Computed values

[PBEsol + Landauer transport] Ti at the Σ7(321)[-111] symmetric tilt GB in bcc Mo, substitutional at Mo site, 2.69 solute atoms/nm² (remark: the same calculation in r2SCAN missed its lab check on pure metals' clean boundaries; the solute hardly binds there; the solute's site lies off the boundary plane; may not be converged): solute-induced increase in specific grain boundary resistance = 0.094 fΩ m², RA = 0.833 fΩ m², mean electron reflectance = 50.6 %, Landauer–Büttiker conductance per unit area = 0.6082 ×10¹⁵ S/m²
[LAK + Landauer transport] O at the Σ7 STGB (boundary plane (21-30), tilt axis [0001]) in hcp Ru, at interstitial sites, 1.64 atoms nm⁻² of solute (remark: the same calculation in r2SCAN missed its lab check on pure metals' clean boundaries; may not be converged): solute-induced increase in specific grain boundary resistance = 0.127 fΩ m², RA = 0.707 fΩ m², mean electron reflectance = 51.0 %, Landauer–Büttiker conductance per unit area = 0.7210 ×10¹⁵ S/m²